| compound | space group | case | functional | remark | result |
|---|---|---|---|---|---|
| CaPdIn | Pnma | r2SCAN structure, axes b < a < c | r2SCAN + Boltzmann transport with a constant relaxation time | this method missed its lab check on Hall coefficients for a constant mean free path; a component's sign depends on the scattering that is assumed; so anisotropic that a polycrystal's value can lie far from the mean | ordinary Hall effect (OHE) coefficient in a weak a-axis magnetic field at 295 K (negative for electrons) 4.88 ×10⁻¹⁰ m³/C; initial slope dρ_H/dB of the ordinary Hall resistivity for B ∥ b at 295 K (negative if electron-like) 1.09 ×10⁻¹⁰ m³/C; low-field ordinary RH (295 K, H ∥ c) 1.57 ×10⁻¹⁰ m³/C; orientationally averaged weak-field ordinary Hall coefficient at 295 K 2.51 ×10⁻¹⁰ m³/C |
| ScRhGe | Pnma | r2SCAN structure, axes b < a < c | PBEsol + Boltzmann transport with a constant mean free path | the same calculation in r2SCAN missed its lab check; the mean Hall coefficient's sign depends on the scattering that is assumed | ordinary Hall effect (OHE) coefficient in a weak a-axis magnetic field at 295 K (negative for electrons) 3.84 ×10⁻¹⁰ m³/C; initial slope dρ_H/dB of the ordinary Hall resistivity for B ∥ b at 295 K (negative if electron-like) 2.35 ×10⁻¹⁰ m³/C; low-field ordinary RH (295 K, H ∥ c) -6.24 ×10⁻¹⁰ m³/C; orientationally averaged weak-field ordinary Hall coefficient at 295 K -0.018 ×10⁻¹⁰ m³/C |
| ZrCd | P4/nmm | r2SCAN structure | HSE06 + Boltzmann transport with a constant mean free path | the same calculation in r2SCAN missed its lab check; a component's sign depends on the scattering that is assumed | ordinary Hall effect (OHE) coefficient in a weak a-axis magnetic field at 295 K (negative for electrons) 4.48 ×10⁻¹⁰ m³/C; low-field ordinary RH (295 K, H ∥ c) -1.03 ×10⁻¹⁰ m³/C; orientationally averaged weak-field ordinary Hall coefficient at 295 K 2.64 ×10⁻¹⁰ m³/C |
| LiPdGa2 | Fm-3m | r2SCAN structure | PBEsol + Boltzmann transport with a constant relaxation time | the same calculation in r2SCAN missed its lab check on Hall coefficients for a constant mean free path | ordinary RH (295 K, B → 0) 1.18 ×10⁻¹⁰ m³/C |
| CsCl-type AgZn | - | r2SCAN structure | r2SCAN+SOC + Boltzmann transport with a constant mean free path | the same calculation in r2SCAN missed its lab check; the mean Hall coefficient's sign depends on the scattering that is assumed | ordinary RH (295 K, B → 0) 0.483 ×10⁻¹⁰ m³/C |
| B32 LiCd | - | r2SCAN structure | r2SCAN+SOC + Boltzmann transport with a constant relaxation time | the same calculation in r2SCAN missed its lab check on Hall coefficients for a constant mean free path | ordinary RH (295 K, B → 0) 1.11 ×10⁻¹⁰ m³/C |
| LaAlSi2 | P-3m1 | r2SCAN structure | r2SCAN + Boltzmann transport with a constant mean free path | this method missed its lab check; so anisotropic that a polycrystal's value can lie far from the mean | ordinary Hall effect (OHE) coefficient in a weak a-axis magnetic field at 295 K (negative for electrons) -10.5 ×10⁻¹⁰ m³/C; low-field ordinary RH (295 K, H ∥ c) -11.5 ×10⁻¹⁰ m³/C; orientationally averaged weak-field ordinary Hall coefficient at 295 K -10.9 ×10⁻¹⁰ m³/C |
| SrCo2Al9 | P6/mmm | r2SCAN structure | PBEsol + Boltzmann transport with a constant relaxation time | the same calculation in r2SCAN missed its lab check on Hall coefficients for a constant mean free path | ordinary Hall effect (OHE) coefficient in a weak a-axis magnetic field at 295 K (negative for electrons) 12.6 ×10⁻¹⁰ m³/C; low-field ordinary RH (295 K, H ∥ c) 9.62 ×10⁻¹⁰ m³/C; orientationally averaged weak-field ordinary Hall coefficient at 295 K 11.6 ×10⁻¹⁰ m³/C |
| CaCu2Sn2 | C2/m | r2SCAN structure, axes b < c < a | HSE06 + Boltzmann transport with a constant mean free path | the same calculation in r2SCAN missed its lab check | orientationally averaged weak-field ordinary Hall coefficient at 295 K 2.35 ×10⁻¹⁰ m³/C |
| MgCo6Ge6 | P6/mmm | r2SCAN structure | HSE06 + Boltzmann transport with a constant relaxation time | the same calculation in r2SCAN missed its lab check on Hall coefficients for a constant mean free path; so anisotropic that a polycrystal's value can lie far from the mean | ordinary Hall effect (OHE) coefficient in a weak a-axis magnetic field at 295 K (negative for electrons) 3.18 ×10⁻¹⁰ m³/C; low-field ordinary RH (295 K, H ∥ c) -9.12 ×10⁻¹⁰ m³/C; orientationally averaged weak-field ordinary Hall coefficient at 295 K -0.918 ×10⁻¹⁰ m³/C |
| Ta5N6 | P63/mcm | r2SCAN structure | PBEsol + Boltzmann transport with a constant relaxation time | the same calculation in r2SCAN missed its lab check on Hall coefficients for a constant mean free path; a component's sign depends on the scattering that is assumed | ordinary Hall effect (OHE) coefficient in a weak a-axis magnetic field at 295 K (negative for electrons) -8.09 ×10⁻¹⁰ m³/C; low-field ordinary RH (295 K, H ∥ c) -3.77 ×10⁻¹⁰ m³/C; orientationally averaged weak-field ordinary Hall coefficient at 295 K -6.65 ×10⁻¹⁰ m³/C |
| TiS | P-6m2 | r2SCAN structure | PBEsol + Boltzmann transport with a constant relaxation time | the same calculation in r2SCAN missed its lab check on Hall coefficients for a constant mean free path; a component's sign depends on the scattering that is assumed | ordinary Hall effect (OHE) coefficient in a weak a-axis magnetic field at 295 K (negative for electrons) 127 ×10⁻¹⁰ m³/C; low-field ordinary RH (295 K, H ∥ c) 64.6 ×10⁻¹⁰ m³/C; orientationally averaged weak-field ordinary Hall coefficient at 295 K 106 ×10⁻¹⁰ m³/C |
| ZrCo3B2 | P6/mmm | r2SCAN structure | r2SCAN+SOC + Boltzmann transport with a constant mean free path | the same calculation in r2SCAN missed its lab check; the lattice has imaginary phonons at 295 K in one or more functionals; the mean Hall coefficient's sign depends on the scattering that is assumed; so anisotropic that a polycrystal's value can lie far from the mean | ordinary Hall effect (OHE) coefficient in a weak a-axis magnetic field at 295 K (negative for electrons) 0.255 ×10⁻¹⁰ m³/C; low-field ordinary RH (295 K, H ∥ c) -0.641 ×10⁻¹⁰ m³/C; orientationally averaged weak-field ordinary Hall coefficient at 295 K -0.044 ×10⁻¹⁰ m³/C |
| CaSn | Cmcm | r2SCAN structure, axes c < a < b | r2SCAN + Boltzmann transport with a constant mean free path | this method missed its lab check; a component's sign depends on the scattering that is assumed | ordinary Hall effect (OHE) coefficient in a weak a-axis magnetic field at 295 K (negative for electrons) -18.2 ×10⁻¹⁰ m³/C; initial slope dρ_H/dB of the ordinary Hall resistivity for B ∥ b at 295 K (negative if electron-like) 0.058 ×10⁻¹⁰ m³/C; low-field ordinary RH (295 K, H ∥ c) -3.98 ×10⁻¹⁰ m³/C; orientationally averaged weak-field ordinary Hall coefficient at 295 K -7.36 ×10⁻¹⁰ m³/C |
| β-TiCu4 | - | r2SCAN structure, axes b < a < c | r2SCAN + Boltzmann transport with a constant mean free path | this method missed its lab check; a component's sign depends on the scattering that is assumed; the bands' parts of the mean Hall coefficient nearly cancel, so unequal scattering could change even its sign | ordinary Hall effect (OHE) coefficient in a weak a-axis magnetic field at 295 K (negative for electrons) -1.51 ×10⁻¹⁰ m³/C; initial slope dρ_H/dB of the ordinary Hall resistivity for B ∥ b at 295 K (negative if electron-like) 0.772 ×10⁻¹⁰ m³/C; low-field ordinary RH (295 K, H ∥ c) 0.508 ×10⁻¹⁰ m³/C; orientationally averaged weak-field ordinary Hall coefficient at 295 K -0.078 ×10⁻¹⁰ m³/C |
| YPdGa | Pnma | r2SCAN structure, axes b < a < c | r2SCAN+SOC + Boltzmann transport with a constant relaxation time | the same calculation in r2SCAN missed its lab check on Hall coefficients for a constant mean free path | ordinary Hall effect (OHE) coefficient in a weak a-axis magnetic field at 295 K (negative for electrons) -1.22 ×10⁻¹⁰ m³/C; initial slope dρ_H/dB of the ordinary Hall resistivity for B ∥ b at 295 K (negative if electron-like) -3.51 ×10⁻¹⁰ m³/C; low-field ordinary RH (295 K, H ∥ c) -0.423 ×10⁻¹⁰ m³/C; orientationally averaged weak-field ordinary Hall coefficient at 295 K -1.72 ×10⁻¹⁰ m³/C |
| Chevrel-phase YMo6S8 | R-3 | r2SCAN structure | LAK + Boltzmann transport with a constant relaxation time | the same calculation in r2SCAN missed its lab check on Hall coefficients for a constant mean free path; so anisotropic that a polycrystal's value can lie far from the mean | ordinary Hall effect (OHE) coefficient in a weak a-axis magnetic field at 295 K (negative for electrons) 13.9 ×10⁻¹⁰ m³/C; low-field ordinary RH (295 K, H ∥ c) 51.5 ×10⁻¹⁰ m³/C; orientationally averaged weak-field ordinary Hall coefficient at 295 K 26.4 ×10⁻¹⁰ m³/C |
| ThSi2-type YSi2 | - | r2SCAN structure | PBEsol + Boltzmann transport with a constant relaxation time | the same calculation in r2SCAN missed its lab check on Hall coefficients for a constant mean free path | ordinary Hall effect (OHE) coefficient in a weak a-axis magnetic field at 295 K (negative for electrons) -0.863 ×10⁻¹⁰ m³/C; low-field ordinary RH (295 K, H ∥ c) -4.26 ×10⁻¹⁰ m³/C; orientationally averaged weak-field ordinary Hall coefficient at 295 K -1.99 ×10⁻¹⁰ m³/C |
| Ba3Sn5 | Cmcm | r2SCAN structure, axes b < a < c | HSE06 + Boltzmann transport with a constant mean free path | the same calculation in r2SCAN missed its lab check | ordinary Hall effect (OHE) coefficient in a weak a-axis magnetic field at 295 K (negative for electrons) 2.94 ×10⁻¹⁰ m³/C; initial slope dρ_H/dB of the ordinary Hall resistivity for B ∥ b at 295 K (negative if electron-like) 9.51 ×10⁻¹⁰ m³/C; low-field ordinary RH (295 K, H ∥ c) -1.68 ×10⁻¹⁰ m³/C; orientationally averaged weak-field ordinary Hall coefficient at 295 K 3.59 ×10⁻¹⁰ m³/C |
| Cu3Au-type Pt3In | - | r2SCAN structure | PBEsol + Boltzmann transport with a constant mean free path | the same calculation in r2SCAN missed its lab check | ordinary RH (295 K, B → 0) 2.33 ×10⁻¹⁰ m³/C |
| Li2CuSn | F-43m | - | r2SCAN + Boltzmann transport with electron-phonon scattering | this method missed its lab check on Hall coefficients for a constant mean free path | ordinary RH (295 K, B → 0) 2.01 ×10⁻¹⁰ m³/C; phonon-limited Hall mobility μH at 295 K 27 cm²/Vs |
| Hf2GaSb3 | P-4m2 | r2SCAN structure | HSE06 + Boltzmann transport with a constant relaxation time | the same calculation in r2SCAN missed its lab check on Hall coefficients for a constant mean free path; the mean Hall coefficient's sign depends on the scattering that is assumed; so anisotropic that a polycrystal's value can lie far from the mean | ordinary Hall effect (OHE) coefficient in a weak a-axis magnetic field at 295 K (negative for electrons) -4.60 ×10⁻¹⁰ m³/C; low-field ordinary RH (295 K, H ∥ c) -0.630 ×10⁻¹⁰ m³/C; orientationally averaged weak-field ordinary Hall coefficient at 295 K -3.27 ×10⁻¹⁰ m³/C |
| Hf3Sb | I-4 | r2SCAN structure | r2SCAN + Boltzmann transport with a constant relaxation time | this method missed its lab check on Hall coefficients for a constant mean free path; so anisotropic that a polycrystal's value can lie far from the mean | ordinary Hall effect (OHE) coefficient in a weak a-axis magnetic field at 295 K (negative for electrons) -17.9 ×10⁻¹⁰ m³/C; low-field ordinary RH (295 K, H ∥ c) -5.94 ×10⁻¹⁰ m³/C; orientationally averaged weak-field ordinary Hall coefficient at 295 K -13.9 ×10⁻¹⁰ m³/C |
| Y2Ir3Si5 | Ibam | r2SCAN structure, axes c < a < b | r2SCAN + Boltzmann transport with a constant mean free path | this method missed its lab check; the bands' parts of the mean Hall coefficient nearly cancel, so unequal scattering could change even its sign | ordinary Hall effect (OHE) coefficient in a weak a-axis magnetic field at 295 K (negative for electrons) 3.53 ×10⁻¹⁰ m³/C; initial slope dρ_H/dB of the ordinary Hall resistivity for B ∥ b at 295 K (negative if electron-like) -2.79 ×10⁻¹⁰ m³/C; low-field ordinary RH (295 K, H ∥ c) 2.34 ×10⁻¹⁰ m³/C; orientationally averaged weak-field ordinary Hall coefficient at 295 K 1.03 ×10⁻¹⁰ m³/C |
| HfNi3 | R-3m | r2SCAN structure | r2SCAN + Boltzmann transport with a constant relaxation time | this method missed its lab check on Hall coefficients for a constant mean free path; the mean Hall coefficient's sign depends on the scattering that is assumed; so anisotropic that a polycrystal's value can lie far from the mean | ordinary Hall effect (OHE) coefficient in a weak a-axis magnetic field at 295 K (negative for electrons) 6.39 ×10⁻¹⁰ m³/C; low-field ordinary RH (295 K, H ∥ c) 38.7 ×10⁻¹⁰ m³/C; orientationally averaged weak-field ordinary Hall coefficient at 295 K 17.2 ×10⁻¹⁰ m³/C |
| Ca3Al2Ge2 | Immm | r2SCAN structure, axes a < b < c | PBEsol + Boltzmann transport with a constant relaxation time | the same calculation in r2SCAN missed its lab check on Hall coefficients for a constant mean free path; a component's sign depends on the scattering that is assumed; so anisotropic that a polycrystal's value can lie far from the mean | ordinary Hall effect (OHE) coefficient in a weak a-axis magnetic field at 295 K (negative for electrons) 2.71 ×10⁻¹⁰ m³/C; initial slope dρ_H/dB of the ordinary Hall resistivity for B ∥ b at 295 K (negative if electron-like) -1.64 ×10⁻¹⁰ m³/C; low-field ordinary RH (295 K, H ∥ c) 4.71 ×10⁻¹⁰ m³/C; orientationally averaged weak-field ordinary Hall coefficient at 295 K 1.93 ×10⁻¹⁰ m³/C |
| Hf2Cd | I4/mmm | r2SCAN structure | LAK + Boltzmann transport with a constant relaxation time | the same calculation in r2SCAN missed its lab check on Hall coefficients for a constant mean free path; a component's sign depends on the scattering that is assumed | ordinary Hall effect (OHE) coefficient in a weak a-axis magnetic field at 295 K (negative for electrons) 19.2 ×10⁻¹⁰ m³/C; low-field ordinary RH (295 K, H ∥ c) 2.29 ×10⁻¹⁰ m³/C; orientationally averaged weak-field ordinary Hall coefficient at 295 K 13.6 ×10⁻¹⁰ m³/C |
| TaPt3 | Pmmn | r2SCAN structure, axes a < c < b | r2SCAN + Boltzmann transport with a constant mean free path | this method missed its lab check; so anisotropic that a polycrystal's value can lie far from the mean | ordinary Hall effect (OHE) coefficient in a weak a-axis magnetic field at 295 K (negative for electrons) 3.40 ×10⁻¹⁰ m³/C; initial slope dρ_H/dB of the ordinary Hall resistivity for B ∥ b at 295 K (negative if electron-like) 1.56 ×10⁻¹⁰ m³/C; low-field ordinary RH (295 K, H ∥ c) 1.08 ×10⁻¹⁰ m³/C; orientationally averaged weak-field ordinary Hall coefficient at 295 K 2.01 ×10⁻¹⁰ m³/C |
| V3CP | Cmcm | r2SCAN structure, axes a < c < b | PBEsol + Boltzmann transport with a constant relaxation time | the same calculation in r2SCAN missed its lab check on Hall coefficients for a constant mean free path; so anisotropic that a polycrystal's value can lie far from the mean | ordinary Hall effect (OHE) coefficient in a weak a-axis magnetic field at 295 K (negative for electrons) -3.56 ×10⁻¹⁰ m³/C; initial slope dρ_H/dB of the ordinary Hall resistivity for B ∥ b at 295 K (negative if electron-like) -1.40 ×10⁻¹⁰ m³/C; low-field ordinary RH (295 K, H ∥ c) -1.52 ×10⁻¹⁰ m³/C; orientationally averaged weak-field ordinary Hall coefficient at 295 K -2.16 ×10⁻¹⁰ m³/C |
| LuSi | Cmcm | r2SCAN structure, axes c < a < b | r2SCAN+SOC + Boltzmann transport with a constant mean free path | the same calculation in r2SCAN missed its lab check; so anisotropic that a polycrystal's value can lie far from the mean | ordinary Hall effect (OHE) coefficient in a weak a-axis magnetic field at 295 K (negative for electrons) 0.210 ×10⁻¹⁰ m³/C; initial slope dρ_H/dB of the ordinary Hall resistivity for B ∥ b at 295 K (negative if electron-like) 0.431 ×10⁻¹⁰ m³/C; low-field ordinary RH (295 K, H ∥ c) 1.48 ×10⁻¹⁰ m³/C; orientationally averaged weak-field ordinary Hall coefficient at 295 K 0.706 ×10⁻¹⁰ m³/C |
| PbNbS2 | P63/mmc | r2SCAN structure | PBEsol + Boltzmann transport with a constant relaxation time | the same calculation in r2SCAN missed its lab check on Hall coefficients for a constant mean free path; so anisotropic that a polycrystal's value can lie far from the mean | ordinary Hall effect (OHE) coefficient in a weak a-axis magnetic field at 295 K (negative for electrons) 2.92 ×10⁻¹⁰ m³/C; low-field ordinary RH (295 K, H ∥ c) 1.22 ×10⁻¹⁰ m³/C; orientationally averaged weak-field ordinary Hall coefficient at 295 K 2.35 ×10⁻¹⁰ m³/C |
| PdSn4 | Ccce | r2SCAN structure, axes c < a < b | LAK + Boltzmann transport with a constant relaxation time | the same calculation in r2SCAN missed its lab check on Hall coefficients for a constant mean free path; the mean Hall coefficient's sign depends on the scattering that is assumed | ordinary Hall effect (OHE) coefficient in a weak a-axis magnetic field at 295 K (negative for electrons) 1.70 ×10⁻¹⁰ m³/C; initial slope dρ_H/dB of the ordinary Hall resistivity for B ∥ b at 295 K (negative if electron-like) 1.92 ×10⁻¹⁰ m³/C; low-field ordinary RH (295 K, H ∥ c) 2.58 ×10⁻¹⁰ m³/C; orientationally averaged weak-field ordinary Hall coefficient at 295 K 2.07 ×10⁻¹⁰ m³/C |